compound	system	functional	shortest bond of S (at its best place at the wall) [Å]	Bader charge of S (at its best place at the wall) [e]	shortest bond of S (in its preferred domain) [Å]	Bader charge of S (in its preferred domain) [e]
substitutional S on the N site at the 180° domain wall lying in the (10$\bar{1}$0) plane of wurtzite AlN	zigzag inversion domain boundary (IDB*), charge state q = +1, one defect per 93 Å² of wall	r2SCAN+rVV10	2.20	-1.74	2.20	-1.74